Simulation summary

Y2ZnAl (Amm2, No. 38) / r2SCAN / density of states within about 0.2 eV of the Fermi level: 0.900 states/eV per atom / mean Fermi velocity: 2.848 10⁵ m/s / Drude plasma energy (mean over directions): 3.092 eV / resistivity times mean free path, ρλ (mean over directions): 19.26 10⁻¹⁶ Ω m² / energy relative to the Fm-3m structure: 24.85 meV/atom
Au2AgIn2Sn (P-4m2, No. 115) / WC / density of states within about 0.2 eV of the Fermi level: 0.330 states/eV per atom
RuCu8 (I4/mmm, No. 139) / HISS / density of states within about 0.2 eV of the Fermi level: 0.268 states/eV per atom
Ti2ZnN MAX phase, +2% biaxial strain in the (0001) plane, other dimensions held / PBEsol / density of states within about 0.2 eV of the Fermi level: 0.483 states/eV per atom / energy relative to the unstrained cell: 11.85 meV/atom / mean in-plane stress, positive in tension: 7.332 GPa
PdGa (Pnma, No. 62), on the lattice of PdSn / PBEsol / density of states within about 0.2 eV of the Fermi level: 0.476 states/eV per atom
Pd5AuIn2 (I4/mmm, No. 139) / optB88-vdW (remark: doubtful: the average over energy may be far from the value at the Fermi level itself, and can even change the other way) / density of states within about 0.2 eV of the Fermi level: 0.521 states/eV per atom
TiPdCu (I4mm, No. 107), on the lattice of HfPdCu / HSE06 / density of states within about 0.2 eV of the Fermi level: 0.385 states/eV per atom / mean Fermi velocity: 4.537 10⁵ m/s
La3YO (Pm-3m, No. 221), at 2 GPa / SCAN+rVV10 / density of states within about 0.2 eV of the Fermi level: 0.738 states/eV per atom
GaB4As4Sb (Imm2), on the lattice of GaB4P4Sb / optB88-vdW / density of states within about 0.2 eV of the Fermi level: 0.018 states/eV per atom
LaZnGa (P4/nmm, No. 129) / r2SCAN / density of states within about 0.2 eV of the Fermi level: 0.661 states/eV per atom / Drude plasma energy (mean over directions): 3.400 eV / Drude plasma energy (in the basal plane): 3.933 eV / Drude plasma energy (along c): 1.935 eV / resistivity times mean free path, ρλ (mean over directions): 24.32 10⁻¹⁶ Ω m² / resistivity times mean free path, ρλ (in the basal plane): 19.03 10⁻¹⁶ Ω m²
CuSi2 (P4/mmm) / PBEsol / density of states within about 0.2 eV of the Fermi level: 0.312 states/eV per atom / mean Fermi velocity: 12.02 10⁵ m/s
Ti3Co2Ir3 (P-62m, No. 189), -3.6% uniaxial strain along [0001], other dimensions held / optB88-vdW / density of states within about 0.2 eV of the Fermi level: 0.944 states/eV per atom
Nb4B2SnTe (P-6m2), +2.4% uniaxial strain along [11-20], other dimensions held / r2SCAN+SOC / density of states within about 0.2 eV of the Fermi level: 0.389 states/eV per atom / energy relative to the unstrained cell: 6.912 meV/atom / uniaxial stress, positive in tension: 5.388 GPa
AuAgIn4 (P4/mmm, No. 123) / HSE06 / density of states within about 0.2 eV of the Fermi level: 0.325 states/eV per atom
TiZn3 (P6_3/mmc, No. 194), on the lattice of ZrZn3 / PBEsol / density of states within about 0.2 eV of the Fermi level: 0.589 states/eV per atom
Ti4GaC2Se (P-6m2, No. 187) / r2SCAN-L / density of states within about 0.2 eV of the Fermi level: 0.285 states/eV per atom
BaPt2Zn2 (I4/mmm, No. 139), +2.25% shear strain between [100] and [001] / HSE06 / density of states within about 0.2 eV of the Fermi level: 0.270 states/eV per atom / energy relative to the unstrained cell: 1.297 meV/atom / shear stress: 0.851 GPa
Cs2AuCdI (P4/nmm, No. 129) / HSE06 / density of states within about 0.2 eV of the Fermi level: 0.265 states/eV per atom
MoS3 (Imma, No. 74), +1% biaxial strain in the (001) plane / LDA / density of states within about 0.2 eV of the Fermi level: 0.697 states/eV per atom
B11 TiCu, +1.5% biaxial strain in the (110) plane / LDA / density of states within about 0.2 eV of the Fermi level: 0.629 states/eV per atom / mean Fermi velocity: 3.815 10⁵ m/s
ScZrRhCu (F-43m, No. 216), +2.25% biaxial strain in the (001) plane, other dimensions held / r2SCAN / density of states within about 0.2 eV of the Fermi level: 0.716 states/eV per atom / mean Fermi velocity: 4.152 10⁵ m/s / energy relative to the unstrained cell: 15.45 meV/atom / mean in-plane stress, positive in tension: 6.039 GPa
Ti2GaP (Cmcm, No. 63) / rev-vdW-DF2 / density of states within about 0.2 eV of the Fermi level: 0.572 states/eV per atom
FePt2Ni (P4/mmm), -0.5% biaxial strain in the (001) plane / HSE06 / density of states within about 0.2 eV of the Fermi level: 0.251 states/eV per atom / spin polarisation near the Fermi level: -35.60 % / largest spin moment on one atom: 3.744 μB / energy relative to the unstrained cell: 0.706 meV/atom / mean in-plane stress, positive in tension: -1.721 GPa
Zr2Se (P6_3/mmc, No. 194) / GFN1-xTB (tight binding) (remark: doubtful: it relaxed to a cell whose proportions differ from the given one's by over 8%) / density of states within about 0.2 eV of the Fermi level: 4.017 states/eV per atom
Hf2PdAu (Fm-3m, No. 225) / rSCAN / density of states within about 0.2 eV of the Fermi level: 0.982 states/eV per atom / mean Fermi velocity: 4.550 10⁵ m/s
W4Ru (I4/mmm, No. 139) / PBEsol / density of states within about 0.2 eV of the Fermi level: 1.126 states/eV per atom / shear modulus (Hill average): 95.99 GPa / Young's modulus (Hill average): 261.5 GPa / elastic constant C11: 389.5 GPa / elastic constant C12: 300.5 GPa / elastic constant C13: 262.4 GPa
InGaPSb (P3m1, No. 156), -1% biaxial strain in the (0001) plane / HSE06 / density of states within about 0.2 eV of the Fermi level: 0.067 states/eV per atom
WGaAl2 (I4/mmm, No. 139) / r2SCAN / density of states within about 0.2 eV of the Fermi level: 0.589 states/eV per atom / mean Fermi velocity: 4.171 10⁵ m/s
In4GaSb3As2 (R3m, No. 160) / SCAN / density of states within about 0.2 eV of the Fermi level: 0.034 states/eV per atom
TiNb2Pt (Ama2, No. 40) / HISS / density of states within about 0.2 eV of the Fermi level: 0.424 states/eV per atom
CaCu2Zn2B (P4/mmm, No. 123), on the lattice of CaRu2Zn2B / vdW-DF-cx / density of states within about 0.2 eV of the Fermi level: 0.264 states/eV per atom
Ta2Ru3IrAl2 (P4mm, No. 99) / HSE06 / density of states within about 0.2 eV of the Fermi level: 0.337 states/eV per atom